Formula  System  Method  Remark  Result
a-SiO$_2$ (4.1 OH/nm²)  etch step (*O)2Si(OH)2 + H2O(g) + H2O(g) → (*O)Si(OH)3 + *OH + H2O(g) (H2O breaking the Si-O back bond, with a second H2O as the proton's relay; once the site has reacted with 1 H2O), at the Si atom initially coordinated to four O atoms at 1.61, 1.63, 1.63 and 1.63 Å, breaking the 1.63 Å bond, 1.45 nm² supercell  HSE06-D3(BJ)//r2SCAN+rVV10 with a CCSD(T) cluster correction  not checked against measurements; one patch of a glass that a learned potential made; one site of one small amorphous model; the surface is metastable, as it has a lower form  co-adsorption energy of the two reactant molecules (negative if bound) -1.29 eV; relative energy of the separated products (separated reactants = 0) -0.20 eV; ΔE$_{rxn}$ from isolated reactants to adsorbed products (before desorption) -0.67 eV; energy required to desorb the volatile reaction product 0.47 eV
Si(111) capped by a monolayer of H, one on each topmost Si  etch step (*Si)2SiF2 + HF(g) + NH3(g) → (*Si)SiF3 + *SiH + NH3(g) (HF breaking the Si-Si back bond, with NH3 as the proton's relay; once the site has reacted with 1 HF), lateral cell area of 1.15 nm²  ωB97M-V//r2SCAN+rVV10  not checked against measurements  co-adsorption energy of both molecules before reaction (negative if bound) -0.88 eV; ΔE$_r$ from isolated reactants to desorbed products -1.29 eV; energy of reaction from the isolated reactants to the adsorbed products, without desorption -1.55 eV; desorption energy of the gaseous reaction product 0.25 eV
β-Si$_3$N$_4$(0001) at surface densities of 6.0 F nm⁻² and 6.0 NH nm⁻²  etch step (*N)2(*NH)SiF + HF(g) + NH3(g) → (*N)2SiF2···*NH2 + NH3(g) (HF adding across the Si-N back bond (to *NH), with NH3 as the proton's relay), periodic slab with a lateral area of 1.50 nm²  HSE06-D3(BJ)//r2SCAN+rVV10 with a CCSD(T) cluster correction  not checked against measurements  co-adsorption energy of the two reactant molecules (negative if bound) -1.01 eV; relative energy of the separated products (separated reactants = 0) 0.34 eV; ΔE$_{rxn}$ from isolated reactants to adsorbed products (before desorption) -0.12 eV; energy required to desorb the volatile reaction product 0.46 eV
Si0.5Ge0.5(100)-(2×1), with one H on each dimer atom  etch step (*Ge)2(*SiH)GeF + HF(g) + H2O(g) → (*Ge)(*SiH)GeF2 + *GeH + H2O(g) (HF breaking the Ge-Ge back bond, with H2O as the proton's relay), 1.22 nm² cell  rev-vdW-DF2//r2SCAN+rVV10  not checked against measurements; one random arrangement of the alloy  co-adsorption energy of both molecules before reaction (negative if bound) -0.97 eV; ΔE$_r$ from isolated reactants to desorbed products 0.02 eV; energy of reaction from the isolated reactants to the adsorbed products, without desorption -0.39 eV; desorption energy of the gaseous reaction product 0.41 eV